1. SnW$_3$(PO$_4$)$_6$ (P1): DFT-HSE06 calculated bandgap 1.25 eV
2. SrEuGe$_2$N$_4$ (I-4): DFT-HSE06 calculated smallest direct gap 2.58 eV
3. CoRuAs$_4$ (P2/m): DFT-r2SCAN number of electrons in occupied 4p states per As atom 3.3, barycentre of the filled part of the As 4p band referenced to the valence band edge E$_v$ -3.85 eV
4. NpZrO$_3$ (Pmc2$_1$): r2SCAN+U V/N 13.4 A^3/atom